We ran MACE-MPA-0 (machine-learned potential) on intermetallic TiNiCuAl [Imm2, #44] and found that its longitudinal speed of sound in a polycrystal is 6.088 km/s, its transverse speed of sound in a polycrystal is 3.100 km/s and its elastic Debye temperature is 437.5 K.